First-principles data

r2SCAN predicts that Ta3DyS6 (space group P6_322) (temperature: 300) has a lattice contribution to the thermal conductivity at 300 K, maximized over direction (Boltzmann equation, r2SCAN functional) of 14.14 W/(m K), an isotopically pure average lattice thermal conductivity at 300 K (r2SCAN, BTE) of 11.48 W/(m K), a four-phonon scattering fraction for heat-carrying modes at 300 K from the Boltzmann transport equation with r2SCAN of 6.6 %, a κ-weighted median phonon MFP (r2SCAN, BTE, 300 K) of 78.1 nm, a lattice thermal conductivity κa at 300 K from r2SCAN BTE calculations of 14.14 W/(m K) and a phonon thermal conductivity along b at 300 K from r²SCAN Boltzmann transport calculations of 14.14 W/(m K).
PBEsol predicts that Zr2Ge (space group I4/mcm) has a bulk modulus B of 130 GPa.
G₀W₀@r2SCAN (with r2SCAN's spin-orbit coupling added) gives anatase hafnia a calculated min. direct gap (G0W0, incl. SOC) of 7.07 eV and a calculated minimum direct gap minus fundamental gap from G0W0 with spin-orbit coupling of 0.19 eV.
r2SCAN gives Te3Se3 (space group R3) (carriers: holes, per-atom: 0.1) a r2SCAN superconducting transition temperature at a doping of 0.1 holes per atom of 10.0 K, a r2SCAN-based critical temperature for superconductivity in anisotropic theory under p-type doping of 0.1 holes per atom of 10.1 K, an EPC constant λ at a p-type doping level of 0.1 holes/atom (r2SCAN) of 1.49 and a logarithmic average phonon frequency ω_log at 0.1 holes per atom in r2SCAN of 6.9 meV.
r2SCAN+U+rVV10 gives nickel orthosilicate (space group Fd-3m) a volumetric mass density of 5.36 g/cc and an energy relative to the most stable decomposition products of -17 meV/atom. Experimentally, it has a density of 5.35 g/cm³ (spinel).
r2SCAN predicts that the (411) surface of Sr2Fe2O5 (space group Ima2) (remark: may be polar) has a surface energy γ of 1.14 J m-2.
r2SCAN predicts that Hf3Te2Se4 (space group P31m) (temperature: 300, carriers: electrons, doping: 19) has a ratio of the maximum n-type power factor along the best axis to the worst-axis power factor at the same carrier concentration (AMSET, 300 K) of 13.6, a maximum figure of merit zT under electron doping at 300 K using an assumed lattice thermal conductivity of 0.76, a deformation potential constant E1 for electrons of 2.6 eV and an ε∞ used in AMSET of 11.7.
HSE06 gives BiSbS3 (space group Pnma) (carriers: electrons) a minimum eigenvalue of the electron effective mass tensor at the HSE06 level of 0.35 m₀, a HSE06 electron effective mass along the heaviest direction of 0.85 m₀, an electron density-of-states effective mass (HSE06) of 0.61 m₀, an assured electron DOS mass mde calculated with the HSE06 hybrid functional of 0.61 m₀, a HSE06 Fermi surface complexity factor for electrons of 1.1 and an assured electron complexity factor (HSE06) of 1.1.
r2SCAN+rVV10 predicts that CdPtMgLi (space group F-43m) has a net magnetic moment μ of 0.00 Bohr magnetons per atom.
r2SCAN gives CuThPSe (11-20) (space group P3m1) a surface energy γ of 0.89 J m-2.
optB86b-vdW predicts that ScSbO3 (space group R-3) has a net magnetic moment μ of 0.00 Bohr magnetons per atom.
r2SCAN gives In5AgRh4 (space group R-3m) a ΔEf of -0.43 eV atom⁻¹.
r2SCAN gives CdSc3O (space group Pm-3m) (spin-orbit: if heavy) a r2SCAN resistivity of a square wire of width 8 nm at 300 K, including any spin-orbit correction of 36.4 μΩ·cm.
r2SCAN gives Co3Cu3S8 (space group R-3m) a ΔEf of -0.41 eV atom⁻¹.
r2SCAN gives Al7Fe3N10 (10-11) (space group R3m) (remark: may be polar) a surface energy γ of 2.34 J m-2.
r2SCAN+rVV10 gives Zr4TeS11 (space group Pm) a bulk modulus B of 39 GPa.